formula, space group, system, method, remark, result, observed
Fe4Pt2Pd3, C2/m, "(100) surface, 16.0 Å film", HSE12s, -, WF 4.22 eV, -
rhombohedral Mg2Pd3Sn2, R3m, "neutral magnesium-on-palladium antisite (MgPd) (site 1 of 3), 28-atom cell, from the pure elements", hybrid DFT (HSE06), doubtful: it includes the strain energy of another functional's geometry, E_f 2.25 eV, -
TaSi2, P3112, "Mn substituting for Ta, 1 in 9", DFT (r2SCAN), -, cell length a 4.730 Å; c-axis length 6.533 Å; avg. dopant–NN distance (10 neighbors) 2.622 Å; relative change in volume per atom -2.140 %, -
FeB-type zirconium monogermanide, -, -, hybrid DFT (HSE06), -, calculated band gap E_g 0.00 eV, "band gap = 0 eV (metallic, no gap)"
delafossite ScCuO2, R-3m, "(11-20) surface, 4.8 Å film", HISS, -, valence band maximum below the vacuum level 5.26 eV, -
orthorhombic ordered Sn1.25Ge0.25Si1.5C, Fmm2, -, TM, -, calculated band gap E_g 0.00 eV, -
Al5As2Sb3, Cm, "(010) surface, 4.2 Å film", DFT (PBEsol), -, electron affinity χ 3.80 eV, -
monoclinic Nb6Mo5Pt, C2/m, -, DFT (PBEsol), -, density of states N(E) averaged over approximately E_F ± 0.4 eV 0.601 states/eV per atom, -